Q: What does LDA give for InGa3N2Sb2 (No. 160)?
A: The density of states within about 0.2 eV of the Fermi level is 0.208 states/eV per atom.

Task: estimate the PBE+D3 result for Bi2Se (No. 164) (under uniaxial strain of +2.4% in the [11-20] direction) (remark: doubtful).
Answer: density of states within about 0.4 eV of the Fermi level 0.517 states/eV per atom and energy relative to the unstrained cell 2.572 meV/atom

Task: estimate the vdW-DF result for a sheet of WMoS4 (+1% uniaxial strain in its plane, at right angles to a shortest lattice vector).
Answer: theoretical band gap 1.42 eV

Q: What does PBE give for hafnium silicate (No. 65)?
A: The longest distance from Hf to its first shell of neighbours is 2.116 Å.